Computed values

We ran r2SCAN+SOC + Boltzmann transport with a constant mean free path on Pd2LaSi2 (space group No. 139) (cell and coordinates from the r²SCAN meta-GGA) (remark: not checked against measurements) and found that its transverse Lorentz-force magnetoresistance Δρ/ρ (mean over three axes, B × MFP = 100 T nm) is 0.69 %, its transverse Lorentz-force magnetoresistance Δρ/ρ (mean over three axes, B × MFP = 1000 T nm) is 20 %, its longitudinal orbital magnetoresistance Δρ/ρ at Bℓ = 100 T nm, averaged over three axes is 0.21 % and its longitudinal orbital magnetoresistance Δρ/ρ at Bℓ = 1000 T nm, averaged over three axes is 9.2 %.